Simulation summary

Formula; Space group; Case; Theory; Principal component of the electric field gradient at the germanium nucleus [10²¹ V/m²]; Ge quadrupolar asymmetry parameter η_Q; Quadrupole coupling of ⁷³Ge [MHz]; Frequency of ⁷³Ge's highest NQR line [MHz]
Th2Pd3Ge4; Cmcm; element: Ge; r2SCAN; 9.65; 0.06; 45.72; 7.62